Crystal & Space group & System & Functional & Mean a-axis lattice parameter in terms of the host cell [angstrom] \\
\hline
GaAs & F-43m & ordered alloy with C on 1 of 8 As sites, neutral Ga8As7C cell of symmetry F-43m & GGA-PBEsol & 5.518 \\